First-principles data

When Ru₃CoSi₈ (space group Pm3̄m) is calculated with GGA-PBE, the D(E) averaged from about 0.4 eV below to about 0.4 eV above E_F is 0.539 states/eV per atom. We ran GGA-PBEsol on Hf4AuCuAl6 (space group C2/m) (+1% biaxial strain in the (001) plane) and found that its D(E) averaged from about 0.4 eV below to about 0.4 eV above E_F is 0.651 states/eV per atom, its energy difference ΔE with respect to the unstrained lattice is 2.925 meV per atom and its average in-plane stress (tensile positive) is 2.848 GPa. When Sc₂Ge₂Te₅ (space group P3m1) (ordered P3m1 structure with 14% unlike-atom pairs) is calculated with rev-vdW-DF2, the D(E) averaged from about 0.4 eV below to about 0.4 eV above E_F is 0.214 states/eV per atom and the E − E(P3̄m1 ordering) is -9.722 meV per atom. We ran r2SCAN+SOC on Ni₇PdGe₄Si₄ (space group Pm) (uniaxial strain ε = +1.6% along [001]) and found that its D(E) averaged from about 0.4 eV below to about 0.4 eV above E_F is 0.301 states/eV per atom. When Co₆Nb₇ mu phase is calculated with GGA-PBE, the D(E) averaged from about 0.4 eV below to about 0.4 eV above E_F is 1.119 states/eV per atom. We ran GGA-PBEsol on Te (space group Pbam) (external pressure of 4 GPa) (remark: doubtful: differences from other cells or methods may come from unequal k-meshes, smearings or other settings) and found that its D(E) averaged from about 0.4 eV below to about 0.4 eV above E_F is 0.545 states/eV per atom and its enthalpy relative to the Pm3̄m phase is 3.75 meV per atom. We ran GGA-PBE on NbW₂TiS₈ (space group P3m1) (-2% (0001) biaxial strain) and found that its D(E) averaged from about 0.4 eV below to about 0.4 eV above E_F is 0.285 states/eV per atom. When Sn₁₁Si (space group Cm) is calculated with r2SCAN meta-GGA, the D(E) averaged from about 0.4 eV below to about 0.4 eV above E_F is 0.064 states/eV per atom. We ran GGA-PBE on TiZr₂HfSi₄ (space group Pm) (uniaxial strain ε = -2% along [001]) and found that its D(E) averaged from about 0.4 eV below to about 0.4 eV above E_F is 0.350 states/eV per atom, its energy difference ΔE with respect to the unstrained lattice is 5.805 meV per atom and its σ_uniaxial (tensile > 0) is -5.506 GPa. We ran GGA-PBEsol on WSiC₂ (space group P3m1) (ordered P3m1 structure with 12% unlike-atom pairs) and found that its D(E) averaged from about 0.4 eV below to about 0.4 eV above E_F is 0.336 states/eV per atom and its E − E(P63mc ordering) is -112.5 meV per atom. We ran GGA-PBEsol on NiAlCo (space group P3m1) (on the lattice of NiIrCo) and found that its D(E) averaged from about 0.4 eV below to about 0.4 eV above E_F is 1.113 states/eV per atom and its maximum spin magnetic moment on a single atom is 1.241 Bohr magnetons. When Ga₄FeMnO₈ (space group F4̄3m) (external pressure of 9 GPa) is calculated with GGA-PBEsol (remark: doubtful), the D(E) averaged from about 0.4 eV below to about 0.4 eV above E_F is 1.033 states/eV per atom. When ordered Hf₀.₂Ti₀.₈Se₂ (space group P3̄m1) is calculated with DFT-LDA, the D(E) averaged from about 0.4 eV below to about 0.4 eV above E_F is 0.308 states/eV per atom. We ran GGA-PBEsol on VSi₅C₆ (space group P4̄m2) (external pressure of 5 GPa) and found that its D(E) averaged from about 0.4 eV below to about 0.4 eV above E_F is 0.189 states/eV per atom. When ordered WGe₀.₅Si₁.₅ (space group I4₁md) is calculated with DFT-LDA (remark: doubtful), the D(E) averaged from about 0.4 eV below to about 0.4 eV above E_F is 0.156 states/eV per atom. We ran GGA-PBEsol on ordered Ta₀.₂₅Nb₀.₇₅Se₂ (space group P2/m) ((100)-plane biaxial strain: +1.5%, cell clamped out of plane) and found that its D(E) averaged from about 0.4 eV below to about 0.4 eV above E_F is 0.638 states/eV per atom, its energy difference ΔE with respect to the unstrained lattice is 4.967 meV per atom and its average in-plane stress (tensile positive) is 2.610 GPa. When Ag9In2Sn (space group P2/m) is calculated with r2SCAN meta-GGA, the D(E) averaged from about 0.4 eV below to about 0.4 eV above E_F is 0.289 states/eV per atom. When ordered Ta₀.₅Nb₀.₅W (space group P2/m) is calculated with revPBE, the D(E) averaged from about 0.4 eV below to about 0.4 eV above E_F is 0.729 states/eV per atom. When VTi₆C₂N₅ (space group R3m) is calculated with GGA-PBE, the D(E) averaged from about 0.4 eV below to about 0.4 eV above E_F is 0.389 states/eV per atom. When WHfSe₅ (space group Pmn2₁) (external pressure of 2.5 GPa) is calculated with GGA-PBE, the D(E) averaged from about 0.4 eV below to about 0.4 eV above E_F is 0.443 states/eV per atom. We ran GGA-PBE on IrCo₂ (space group I4/mmm) (external pressure of 2.5 GPa) and found that its D(E) averaged from about 0.4 eV below to about 0.4 eV above E_F is 1.309 states/eV per atom and its maximum spin magnetic moment on a single atom is 1.490 Bohr magnetons. We ran r2SCAN meta-GGA on Bi₂ZnAlCu₁₂ (space group P6̄m2) (uniaxial strain ε = -2.4% along [112̄0]) and found that its D(E) averaged from about 0.4 eV below to about 0.4 eV above E_F is 0.300 states/eV per atom. We ran GGA-PBEsol on Ti₄Mo₃N₇ (space group C2/m) (lattice fixed to that of Zr₃Ti₄N₇) and found that its D(E) averaged from about 0.4 eV below to about 0.4 eV above E_F is 0.441 states/eV per atom. When GaB₅P₃As₃ (space group P3m1) (uniaxial strain ε = +0.5% along [0001]) is calculated with AM05, the D(E) averaged from about 0.4 eV below to about 0.4 eV above E_F is 0.149 states/eV per atom.